Computed values

EAM (force field) run on ordered TaW0.5Mo1.5 [No. 38] finished: lowest optical phonon at the zone centre (negative if imaginary) = 93.21 cm⁻¹
DFT (r2SCAN) run on delta′-niobium mononitride, (10-10) facet, 5.1 Å slab finished: density of states within about 0.2 eV of the Fermi level = 0.716 states/eV per atom
r2SCAN+D3(BJ)-ATM run on Cd2 Mg1 O6 Zn3 [No. 157] finished: volume = 13 Å³ per atom
DFT-LDA run on cubic boron arsenide, (110) facet, 15.3 Å slab (remark: doubtful: it includes the strain energy of another functional's geometry) finished: surface energy = 1.8 J/m²
DFT (PBE) run on berlinite aluminum orthophosphate [No. 152] finished: density = 2.452 g/cm³, mean distance to the nearest neighbour = 1.574 Å, lattice constant a = 5.061 Å, lattice constant c = 11.17 Å, mean distance from P to its 4 nearest neighbours = 1.539 Å; vs expt.: density = 2.56 g/cm³ (trigonal, single crystal, 298 K), a = 4.942 Å (berlinite, 298 K, X-ray diffraction)
HSE06@PBE run on Bi1 S3 Sb3 Te3 [No. 8], ultrathin sheet, 1 ML (remark: doubtful) finished: ionization energy = 6.0 eV
DFT (PBE) run on Sb2 Se1 Te2, P(Se) center in a sheet, 1-in-7 replacement (remark: doubtful) finished: work function = 4.9 eV
DFT (PBEsol) run on Al3 As2 Y2 [No. 12], (001) facet, 14.0 Å slab finished: density of states within about 0.2 eV of the Fermi level = 0.338 states/eV per atom
MS2 run on ordered Sn0.125Si0.375Ge0.5 [No. 1], Bi(Ge) center (site 1 of 4), 1-in-16 replacement finished: computed widest gap near the Fermi level = 0.355 eV, computed gap between filled and empty levels = 0.000 eV
DFT (PBEsol) run on C1 Ge1 Si6 [No. 156], Sb(Ge) center, 1-in-4 replacement finished: density of states within about 0.4 eV of the Fermi level = 0.124 states/eV per atom
DFT (PBEsol) run on Li2 Nb1 O6 Ta1 [No. 146] (remark: doubtful: the result may have an error that comes from the set-up or the analysis) finished: electron effective mass = 1.30 electron masses
DFT (PBE) run on aluminum [No. 225], (111) facet, 16.3 Å slab finished: work function = 4.1 eV; vs expt.: work function = 4.25 eV (single crystal, (111) face, clean surface)